Calculated properties

At the r²SCAN level, a Ga atom (bonded to 4 O at 1.84 to 1.87 Å) (the lower in coupling of 2 such) in amorphous GaZnO_x (Ga/Zn = 5/1) (melt-quench model no. 2, without defects) (remark: such values missed their lab check; a learned potential made the glass; the sign means little, as η is near 1) shows a ⁷¹Ga C_Q of 11.1 MHz and an electric-field-gradient (EFG) asymmetry η of 0.99.